crystal	space group	system	method	result
orthorhombic molybdenum cobalt boride (MoCoB)	Pnma, orthorhombic	dilute O-for-B substitution (O$_\text{B}$)	DFT (r2SCAN)	solution enthalpy at the solid solubility limit 3.37 eV; misfit volume ΔV 2.5 Å³ per solute atom
tetragonal Ag$_{6}$SiO$_{8}$Se	I4$_{1}$/amd, tetragonal	Al-for-Si substitution (Al$_\text{Si}$)	r2SCAN with HSE06 band edges	unpaired electron number in the q = 0 state 1; unpaired electron number in the q = -1 state 0.00
monoclinic AsTeSe	C2/m, monoclinic	(20$\bar{1}$) surface, Se-terminated, with Te beneath, from the bulk band edges	hybrid DFT (HSE06)	electron affinity 4.10 eV
Li3BS3	Pnma	Ce on Li's site, site 8d at 0.17 0.51 0.6	r2SCAN with HSE06 band edges	double donor level (1+/2+) above E$_{v}$ 2.29 eV; double donor level (1+/2+) below E$_{c}$ 1.85 eV; donor level (0/1+) above E$_{v}$ 2.94 eV; donor level (0/1+) below E$_{c}$ 1.19 eV; acceptor level (1−/0) above E$_{v}$ 3.74 eV; acceptor level (1−/0) below E$_{c}$ 0.40 eV
ilmenite SnMgO$_{3}$	-	Al-for-Sn substitution (Al$_\text{Sn}$)	hybrid DFT (HSE06)	acceptor level (1−/0) above E$_{v}$ 1.28 eV; acceptor level (1−/0) below E$_{c}$ 3.23 eV
cubic intermetallic VWMo$_{2}$	Fm$\bar{3}$m, cubic	(100) surface, VW-terminated, with 2 Mo beneath	DFT (r2SCAN)	workfunction 3.90 eV
tetragonal ordered Hg$_{0.75}$Cd$_{0.25}$S	I$\bar{4}$2m, tetragonal	(110) surface, Hg$_{2}$S$_{2}$-terminated, with HgCdS$_{2}$ beneath, from the bulk band edges	r2SCAN+rVV10	E$_{vac}$ − E$_{VBM}$ 5.99 eV
orthorhombic calcium yttrium oxide (CaY$_{2}$O$_{4}$)	Pnma, orthorhombic	(001) surface, O-terminated, with O and Ca beneath, from the bulk band edges	hybrid DFT (HSE06)	E$_{vac}$ − E$_{VBM}$ 6.78 eV